Calculated properties

rubidium lithium cerium oxide RbLiCeO₃ (Cmcm, no. 63) / r2SCAN / net magnetization 0.00 Bohr magnetons per atom
Zr-In compound Zr₈In (Cmcm, no. 63) / r2SCAN+rVV10 / net magnetization 0.00 Bohr magnetons per atom
double perovskite MnNiTb₂O₆ / r2SCAN+U (remark: 4f moments left out) / net magnetization 0.50 Bohr magnetons per atom
Ta-Fe-Co compound TaFe₇Co₂₄ (Pm-3m, no. 221) / r2SCAN / net magnetization 1.90 Bohr magnetons per atom
calcium iron iodide CaFe₂I₈ (P-3m1, no. 164) / r2SCAN / net magnetization 0.00 Bohr magnetons per atom
magnesium ruthenium oxide MgRuO₄ (Cmcm, no. 63) / r2SCAN / net magnetization 0.00 Bohr magnetons per atom
Mn-Co-Al compound MnCo₂Al₈ (Cmmm, no. 65) / r2SCAN / net magnetization 0.27 Bohr magnetons per atom
cryolite-type trisodium hexafluorochromate / r2SCAN+rVV10 (remark: the magnetic order is undecided) / net magnetization 0.30 Bohr magnetons per atom
Ca3Co16VO32 (P1) / r2SCAN+U / net magnetization 0.00 Bohr magnetons per atom
potassamide (P2₁/m, no. 11) / rev-vdW-DF2 / net magnetization 0.00 Bohr magnetons per atom
Sc-Pd-Au compound ScPd₄Au₃ (I4/mmm, no. 139) / r2SCAN / net magnetization 0.00 Bohr magnetons per atom
RhNi₁₅Si₈O₃₂ (P-1, no. 2) / HSE06 (remark: the magnetic order is undecided) / net magnetization 0.02 Bohr magnetons per atom